First-principles data

polar orthorhombic (Pca21) Hf0.5Zr0.5O2 with Ca on 3.12% of the cation sites and compensating vacancies on 1.56% of the O sites, clamped to the polar phase's (111) plane at +2% biaxial strain, in its own lowest orientation, one quasi-random Zr16Hf15CaO63 cell by r²SCAN+rVV10 → average Bader charge of Ca 1.58 e, average Bader charge of Hf 2.73 e, average Bader charge of Zr 2.69 e, average Bader charge of O -1.36 e